First-principles data

r2SCAN meta-GGA gives LiVF6 (C2/m) (+2.4% uniaxial strain along [001], other dimensions held) a strain energy of 0.777 meV per atom and a longitudinal stress in uniaxial tension (+) or compression (−) of 0.797 GPa.
r2SCAN meta-GGA gives ZnHg3STe3 (R3m) ((11-20)-plane biaxial strain: +2.4%, cell clamped out of plane) a strain energy of 10.44 meV per atom and a mean in-plane normal stress in the tension-positive convention of 2.123 GPa.
PET-OMat-S (machine-learned potential) gives Al2In3N4As (R3m) (-3% biaxial strain parallel to (10-10)) a strain energy of 17.31 meV per atom and a mean in-plane normal stress in the tension-positive convention of -5.816 GPa.
r2SCAN+D4 predicts that NaH3N3C3O3Cl (R3m) (-0.75% biaxial strain parallel to (0001)) has a strain energy of 0.313 meV per atom and a mean in-plane normal stress in the tension-positive convention of -0.512 GPa.